Calculated properties

compound; space group; method; remark; heat of formation [eV/atom]
LuCuSe2; C2/m, monoclinic; MS1; doubtful: it includes the strain energy of another functional's geometry; -1.19
Ba2LaTaO6; R-3, rhombohedral; WC; doubtful: it includes the strain energy of another functional's geometry; -3.16
AgAuIn2; P-3m1; rSCAN; -; -0.14
Au2GaAlO4; Pmma, orthorhombic; DFT (r2SCAN); -; -1.70
MgPb2SnTe4; P2/m; DFT-PBEsol; -; -0.45
Zn2Hg2SSe3; P3m1, trigonal; r2SCAN+D3(BJ); -; -0.53
Al3B2N5; R3m, rhombohedral; DFT-PBEsol; -; -1.07
ZnCd2Al2Se6; P1; r2SCAN+SOC; doubtful: it includes the strain energy of another functional's geometry; -0.87
Ba2NbS2Se2; I4/mmm, tetragonal; DFT (r2SCAN); -; -1.90
Ti4TaMo3Al2; P4mm, tetragonal; SCAN; doubtful: it includes the strain energy of another functional's geometry; -0.29
Ti2SnSSe5; P3m1, trigonal; DFT (LDA); -; -0.93
Hf2Sn2PtS10; P-3m1, trigonal; TM; doubtful: it includes the strain energy of another functional's geometry; -0.98
Mg2La2Ag3AuIn2; C2; DFT (r2SCAN); -; -0.43
AgCdI3; C2/m, monoclinic; PBEsol+D3(BJ); -; -0.69
CaGaTaO5; C2/c; r2SCAN+D3(BJ); doubtful: it includes the strain energy of another functional's geometry; -2.96
Pb3SiO6; R-3, rhombohedral; DFT (LDA); -; -1.69
Ti4Cu3Hg; I4/mmm; DFT-PBEsol; -; -0.05
Pd3Al; I4/mcm, tetragonal; r2SCAN+SOC; -; -0.64
Pd2AgZn; P4/mmm, tetragonal; hybrid DFT (HSE06); -; -0.49
B4NP3; P3m1, trigonal; MACE-MPA-0 (machine-learned potential); -; -0.25
TaGa2Al; I-4m2, tetragonal; hybrid DFT (HSE06); -; -0.33
GeV2C2Sn; P3m1, trigonal; DFT (LDA); doubtful: it includes the strain energy of another functional's geometry; 0.77
InGaAlAs3; Imm2, orthorhombic; DFT-PBEsol; -; -0.30
ZrPtNiGa; P-6m2, hexagonal; PET-OMat-S (machine-learned potential); -; -0.79